Calculated properties

Q: What does r2SCAN meta-GGA give for MgRuAl$_{4}$ [Pmma]?
A: The nearest-neighbour bond length d(Ru–Al) is 2.50 Å and the nearest-neighbour bond length d(Mg–Ru) is 2.76 Å.